Computed values

We ran DFT (PBE) on a two-dimensional crystal of SnVSe4 (uniaxially strained in-plane by +1%, normal to a shortest lattice vector) (remark: doubtful) and found that its magnetic moment is 0.13 μB/atom.